HSE06 with independent particles gives rhombohedral Ba₃SeO₆ in #148 (wavelength: 204) an α_HSE06(204 nm) of 17.00 per μm, a HSE06 high-frequency dielectric constant in the independent-particle approximation of 3.64 and an Abbe value based on the HSE06 electronic structure of 43.2.